Calculated properties

DD-RSH-CAM gives a silicon-for-oxygen substitution in monoclinic HfO2 (on the 4e site with 3 Hf + 1 O neighbours at a mean 2.19 Å) a r_min(Si–Hf), charge state q = -4 of 2.42 Å and a Si displacement from the ideal lattice site, charge state -4 of 1.31 Å.
LAK on r2SCAN geometries predicts that a Zn atom (bonded to 4 O; 3.26 Å from the defect) at an O vacancy holding two H (charge +2; as one H on metal and a hydroxyl; the missing O was bonded to 1 In and 2 Ga; nearest metals Ga at 1.9 Å, Ga at 2.1 Å, In at 2.3 Å, Zn at 2.9 Å and Zn at 3.1 Å) in non-crystalline InGaZnO4 (remark: such values missed their lab check; a learned potential made the glass; includes a lasting rearrangement of the glass) has a ⁶⁷Zn quadrupolar coupling constant C_Q of 23.7 MHz.
r2SCAN+rVV10 gives H2O/α-quartz SiO2(0001), geminal silanol density 9.7 nm⁻² (coverage 0.70 per nm², intact) a shortest H···O hydrogen-bond distance (surface O-H donor) of 1.60 Å and a largest change in O–H bond distance upon adsorption of 0.018 Å.
r2SCAN+rVV10 gives an unsupported (10-10) nanosheet of 6 cation layers taken from the wurtzite polymorph of GaN (P6_3mc) (2×1 cell, with 3 H2O taken up on each face per 33 Å² cell) (remark: not checked against measurements) a mean cation Bader charge QB in cation layer 1 from the surface, averaged over the upper and lower faces of 1.72 e, a mean cation Bader charge QB in cation layer 2 from the surface, averaged over the upper and lower faces of 1.62 e and a mean cation Bader charge QB in cation layer 3 from the surface, averaged over the upper and lower faces of 1.62 e.